{"formula": "subsurface interstitial C under the Co/Si-terminated CoSi(100) surface", "case": "1.3 C atoms/nm², most stable site 2.15 to 4.3 Å deep", "xc": "BEEF-vdW on rescaled rev-vdW-DF2 geometries", "remark": "the same calculation in rev-vdW-DF2 missed its lab check on pure metals", "energy with respect to surface-adsorbed C [eV]": 2.09}